With r2SCAN meta-GGA, we obtain for a (211) slab of Ni2B (dinickel boride) (I4/mcm, #140) (treated as non-magnetic) a vacuum work function of 5.2 eV.